Simulation summary

| formula | case | method | remark | intrinsic coercive field from the path's steepest slope (forward) [MV/cm] | intrinsic coercive field from the path's steepest slope (backward) [MV/cm] |
|---|---|---|---|---|---|
| polar orthorhombic (Pca21) Hf₀.₅Zr₀.₅O₂ with Ba on 6.25% of the cation sites and Nb on 12.5% of the cation sites | fully relaxed, one Hf₁₃Zr₁₃Nb₄Ba₂O₆₄ SQS, uniform switching through the tetragonal P4_2/nmc structure | PBEsol | the same calculation in r2SCAN+rVV10 missed its lab check; real films switch at far lower fields | 10.6 | 12.3 |
| La-doped ferroelectric orthorhombic HfO₂ (Pca2_1) with 12.5% of the cations substituted, the dopants clustered on neighboring sites and charge-compensating vacancies on 3.12% of the O sites | unclamped Hf₂₈La₄O₆₂ supercell, homogeneous polarization inversion via centrosymmetric Pbcm, O shifting across the cation planes | LDA | the same calculation in r2SCAN+rVV10 missed its lab check; the polar phase is strongly distorted; real films switch at far lower fields | 22.9 | 22.6 |
| wurtzite-type AlN with beryllium substituted on 25% and germanium on 25% of the cation sites | zero external stress, single Al₂₄Be₁₂Ge₁₂N₄₈ SQS cell, concerted ferroelectric switching via layered hexagonal geometry | r2SCAN+rVV10 | this method missed its lab check; real films switch at far lower fields | 37.4 | 36.8 |
| polar orthorhombic (Pca21) HfO₂ with Sc on 12.5% of the cation sites and Mo on 6.25% of the cation sites | stress-free boundary conditions, one quasirandom Hf₂₆Sc₄Mo₂O₆₄ simulation cell, whole-cell polarization switching that swaps polar and spacer layers | LDA | the same calculation in r2SCAN+rVV10 missed its lab check; another path to the same state is lower; real films switch at far lower fields | 15.8 | 16.1 |
| Ti-doped polar orthorhombic HfO₂ (Pca2₁) with Ti on 12.5% of cation sites | (001)-oriented film at +2% epitaxial strain, biaxial, one Hf₂₈Ti₄O₆₄ special quasirandom structure, uniform switching in which polar layers become spacers and vice versa | PBEsol | the same calculation in r2SCAN+rVV10 missed its lab check; real films switch at far lower fields | 33.5 | 29.6 |
| polar orthorhombic (Pca21) HfO2 with Gd on 6.25% of the cation sites and compensating vacancies on 1.56% of the O sites | (111) film at -3% biaxial strain, one quasi-random Hf30Gd2O63 cell, uniform polarization reversal with oxygen crossing the cation planes, through Pbcm | r2SCAN+rVV10 | this method missed its lab check; real films switch at far lower fields | 14.9 | 14.9 |
| La,Sc-codoped polar orthorhombic (Pca2_1) ZrO₂ with La on 3.12% and Sc on 3.12% of the cation sites and compensating vacancies on 1.56% of the O sites | 0 GPa, one Zr₃₀LaScO₆₃ quasirandom supercell, spatially uniform +P to −P switching, cross-plane oxygen motion through Pbcm | r2SCAN | the same calculation in r2SCAN+rVV10 missed its lab check; real films switch at far lower fields | 14.8 | 14.8 |
| Hf₀.₅Zr₀.₅O₂ (polar orthorhombic, Pca2_1) with La on 6.25% of cation sites and O-site vacancies of which 1.56% of O sites are compensating and 3.12% uncompensated | 0 GPa, one Hf₁₅Zr₁₅La₂O₆₁ quasirandom supercell, spatially uniform +P to −P switching, cross-plane oxygen motion through Pbcm | LDA | the same calculation in r2SCAN+rVV10 missed its lab check; real films switch at far lower fields | 17.0 | 15.4 |
| wurtzite-type AlN with gallium substituted on 16.7% and gadolinium on 16.7% of the cation sites | zero external stress, single Al₃₂Ga₈Gd₈N₄₈ SQS cell, concerted ferroelectric switching via layered hexagonal geometry | r2SCAN+rVV10 | this method missed its lab check; real films switch at far lower fields | 33.3 | 33.2 |
| wurtzite AlN with Mg on 8.33% of the cation sites and Ge on 8.33% of the cation sites | stress-free, one quasi-random Al40Mg4Ge4N48 cell, uniform polarization reversal through the layered hexagonal structure | LDA | the same calculation in r2SCAN+rVV10 missed its lab check; real films switch at far lower fields | 27.6 | 27.4 |